Simulation summary

Q: What does DFT-r2SCAN give for TaPt5Si (space group P4/mmm)?
A: The net magnetization is 0.00 Bohr magnetons per atom.

Q: What does r2SCAN+rVV10 give for SnPbO2 (space group P4mm)?
A: The net magnetization is 0.00 Bohr magnetons per atom.

Q: What does DFT-r2SCAN give for Ti5Li4O12 (space group C2/c)?
A: The net magnetization is 0.00 Bohr magnetons per atom.

Task: estimate the DFT-PBE result for Pd2La (space group P6/mmm).
Answer: net magnetization 0.00 Bohr magnetons per atom

Q: What does DFT-r2SCAN give for NiTbGe (space group Pnma) (remark: 4f moments left out)?
A: The net magnetization is 0.00 Bohr magnetons per atom.

Q: What does DFT-r2SCAN give for CuTlF3 (space group I4/mcm)?
A: The net magnetization is 0.00 Bohr magnetons per atom.

Q: What does DFT-PBEsol give for aluminum orthoarsenate (space group Pnma)?
A: The net magnetization is 0.00 Bohr magnetons per atom.

Q: What does DFT-r2SCAN give for La2H2Se (space group P-3m1)?
A: The net magnetization is 0.00 Bohr magnetons per atom.

Task: estimate the DFT-PBE result for Sn2Ag2Ba (space group I4/mmm).
Answer: net magnetization 0.00 Bohr magnetons per atom

Q: What does r2SCAN+rVV10 give for InCa2N (space group P63/mmc)?
A: The net magnetization is 0.00 Bohr magnetons per atom.

Task: estimate the r2SCAN+rVV10 result for Tb2Na3K3Cl12 (space group Ia-3d) (remark: 4f moments left out).
Answer: net magnetization 0.00 Bohr magnetons per atom

Task: estimate the DFT-r2SCAN result for GaAuPt2 (space group P4/mmm).
Answer: net magnetization 0.00 Bohr magnetons per atom

Q: What does DFT-r2SCAN give for Ra3NaSbO6 (space group R-3c)?
A: The net magnetization is 0.00 Bohr magnetons per atom.

Task: estimate the r2SCAN+rVV10 result for HgPb2O2Cl2 (space group C2/m).
Answer: net magnetization 0.00 Bohr magnetons per atom

Q: What does DFT-r2SCAN give for Al9Co2Sr (space group P6/mmm)?
A: The net magnetization is 0.00 Bohr magnetons per atom.

Q: What does DFT-r2SCAN give for Ti4GeN3 (space group P63/mmc)?
A: The net magnetization is 0.00 Bohr magnetons per atom.

Q: What does DFT-r2SCAN give for AcZrTa5W3 (space group P4/nmm)?
A: The net magnetization is 0.00 Bohr magnetons per atom.

Q: What does r2SCAN+rVV10 give for thallium cadmium trichloride (space group Cmcm)?
A: The net magnetization is 0.00 Bohr magnetons per atom.

Task: estimate the DFT-r2SCAN result for Zn3NiMg2 (space group R-3m).
Answer: net magnetization 0.00 Bohr magnetons per atom

Task: estimate the DFT-r2SCAN result for pyroxene-type GaBiO3.
Answer: net magnetization 0.00 Bohr magnetons per atom

Task: estimate the DFT-r2SCAN result for GaCuPrGe2 (space group I4mm) (remark: 4f moments left out).
Answer: net magnetization 0.00 Bohr magnetons per atom

Q: What does DFT-r2SCAN give for barite-type strontium tetrafluoroberyllate?
A: The net magnetization is 0.00 Bohr magnetons per atom.

Q: What does r2SCAN+rVV10 give for Cd2Ir4B3 (space group Amm2)?
A: The net magnetization is 0.00 Bohr magnetons per atom.

Task: estimate the DFT-r2SCAN result for Nb2LaRbO7 (space group Imma).
Answer: net magnetization 0.00 Bohr magnetons per atom